Simulation summary

Formula & Space group & System & Functional & Result \\
\hline
half-Heusler LiInSn & No. 216 & - & HSE06 & calculated energy gap 0.00 eV \\
tetragonal Fe3Co4Si & No. 123 & - & r2SCAN & enthalpy of formation -0.30 eV atom⁻¹ \\
tetragonal Sc5SiS4 & No. 87 & - & r2SCAN & average volume per atom 18.3 Å³/atom \\
orthorhombic W2Si & No. 70 & - & r2SCAN & rms Fermi velocity 3.95 10⁵ m/s; plasma frequency ω_p along a 3.19 eV; Drude plasma frequency for E ∥ b 3.95 eV; plasma frequency along the c axis 2.72 eV \\
(0001) CdI2-type silicon disulfide surface & - & - & r²SCAN+rVV10 & ionization energy 6.76 eV \\
cubic PdAg7 & No. 225 & - & r²SCAN+rVV10 & net magnetic moment μ 0.00 μB per atom \\
Ta3Ni7 & P-1 & (1-10) surface, no spin & r2SCAN & surface formation energy 2.61 J/m² \\
triclinic V2SiO5 & No. 2 & - & HSE06 & calculated energy gap 2.99 eV \\
monoclinic SrCoGe2O6 & No. 15 & - & HSE06 & calculated smallest direct gap 3.51 eV \\
hexagonal BaZnSiO4 (barium zinc orthosilicate) & No. 173 & - & HSE06 & calculated smallest direct gap 5.49 eV; calculated band gap with SOC 5.44 eV; D_calc 4.66 g/cm3; formation energy ΔE_cp relative to the most competing phases 8 meV atom⁻¹ \\
(101) orthorhombic TaFeAs surface & No. 62 & - & r2SCAN & E_vac − E_F 4.12 eV \\
wurtzite aluminum nitride & No. 186 & - & a fit to the RPA's screening (on r²SCAN's bands) & screening wavenumber 1.38 Å⁻¹ \\